Computed values

PBEsol gives BaAl2Ga2O7 [P63/m] (at 4.5 GPa) an elastic constant C<sub>13</sub> of 99.69 GPa, an elastic constant C<sub>33</sub> of 326.5 GPa, an elastic constant C<sub>44</sub> of 74.50 GPa, a Hill-averaged Poisson ratio of 0.304, a longitudinal sound speed in the polycrystalline material of 7.292 km/s and a v<sub>t</sub> (polycrystal) of 3.869 km/s.